First-principles data

Cu4Au3Zn4 in #71 was studied in r²SCAN, where its formation enthalpy equals -0.14 eV atom⁻¹. NbVSe4 in #10 was studied in r2SCAN+rVV10, where its formation enthalpy equals -0.91 eV atom⁻¹. Within r²SCAN, Pd2AgAu3In3 in #189 is found to have a formation enthalpy of -0.24 eV atom⁻¹. Within r2SCAN+rVV10, Ba2Pd4AgBi3 in #115 is found to have a formation enthalpy of -0.62 eV atom⁻¹. Fe7Al4Ge6 in #229 was studied in r²SCAN, where its formation enthalpy equals 0.00 eV atom⁻¹. Within r²SCAN, Hf2Ru3Sb2 in R3m is found to have a formation enthalpy of -0.67 eV atom⁻¹. HfMn6Al6 in Imm2 was studied in r²SCAN, where its formation enthalpy equals -0.28 eV atom⁻¹. Within r²SCAN, TaMnIrGa in #216 is found to have a formation enthalpy of -0.41 eV atom⁻¹. Within r²SCAN, TiNb3Mo in #8 is found to have a formation enthalpy of -0.03 eV atom⁻¹. Within r2SCAN+U+rVV10, HfTiI6 in #12 is found to have a formation enthalpy of -1.03 eV atom⁻¹. Sc4CP2 in #55 was studied in r²SCAN, where its formation enthalpy equals -1.23 eV atom⁻¹. Within r2SCAN+U, Sr3CaCu4O8 in #47 is found to have a formation enthalpy of -1.99 eV atom⁻¹. NiCu4Zn15 in #123 was studied in r²SCAN, where its formation enthalpy equals -0.08 eV atom⁻¹. Zr4CoNi3 in #25 was studied in r²SCAN, where its formation enthalpy equals -0.40 eV atom⁻¹. Within r2SCAN+rVV10, LiNb2Cl6 in C2/m is found to have a formation enthalpy of -1.72 eV atom⁻¹. Within r²SCAN, Sr3Zn4Si4 in Immm is found to have a formation enthalpy of -0.44 eV atom⁻¹. Within r2SCAN+rVV10, C14H13BrN2PdS in #2 is found to have a formation enthalpy of 0.01 eV atom⁻¹. Within r²SCAN, V9GaGeSi in #25 is found to have a formation enthalpy of -0.37 eV atom⁻¹. Cs4NaU3O12 in #229 was studied in r²SCAN, where its formation enthalpy equals -2.78 eV atom⁻¹. C4H10Co2Cs2O12P4 in #14 was studied in r2SCAN+rVV10, where its formation enthalpy equals -1.35 eV atom⁻¹. Within r²SCAN, In7GeIrO8 in #216 is found to have a formation enthalpy of -1.53 eV atom⁻¹. Within r²SCAN, Hf4MnCuP2 in Pm is found to have a formation enthalpy of -0.80 eV atom⁻¹. Within r²SCAN, SrAcScO4 in #107 is found to have a formation enthalpy of -3.55 eV atom⁻¹. Within r2SCAN+rVV10, C20H16ClNO in #2 is found to have a formation enthalpy of -0.06 eV atom⁻¹. Na3Mn4F12 in #204 was studied in r2SCAN+U, where its formation enthalpy equals -2.94 eV atom⁻¹. Within r²SCAN, Ti6CSb2 in #139 is found to have a formation enthalpy of -0.55 eV atom⁻¹. BaSr2F in Fd-3m was studied in r2SCAN+rVV10, where its formation enthalpy equals -1.55 eV atom⁻¹. Ba4LuIr3O12 in #166 was studied in r²SCAN, where its formation enthalpy equals -2.24 eV atom⁻¹. Sc3AlO in #194 was studied in r²SCAN, where its formation enthalpy equals -1.54 eV atom⁻¹. Within r2SCAN+U+rVV10, HgMn3Cl8 in #166 is found to have a formation enthalpy of -1.40 eV atom⁻¹. Within r2SCAN+rVV10, Cs4CuSb2Br12 in #12 is found to have a formation enthalpy of -1.29 eV atom⁻¹. YPdSb2 in P4/nmm was studied in r²SCAN, where its formation enthalpy equals -0.87 eV atom⁻¹.